| Compound | Symmetry | Case | Method | Remark | Calculated band gap [eV] |
|---|---|---|---|---|---|
| BaAg2GeSi | I4mm | - | HSE | - | 0.0 |
| Ir3Ni | P4/mmm | - | r²SCAN | - | 0.0 |
| PtSnSe3 | C2/m | - | vdW-DF-C09 | - | 0.7 |
| TiPdHg2 | P4/mmm | - | TPSS | not the ground state | 0.0 |
| C4H7BrINS2 | Cc | ε_[100] = -3%, uniaxial | HSE06+D3 | - | 3.7 |
| Zr8Co3Cu | C222 | biaxially strained by +1% in the (010) plane | r²SCAN | - | 0.0 |
| RuNi3 | Pm-3m | at the lattice parameters of RuPd3 | r²SCAN | - | 0.0 |
| C8H6Te2 | P2_1/c | - | DD-r2SCANH | - | 3.7 |